MgCoTi2O6 [R3] by hybrid DFT (HSE06) → volume 10.2 Å³ per atom